{"formula": "CePa2O7", "sg": "R-3m", "xc": "r2SCAN", "mean Ce Bader volume [Å3]": 14.9, "mean Pa Bader volume [Å3]": 15.1, "mean O Bader volume [Å3]": 12.9}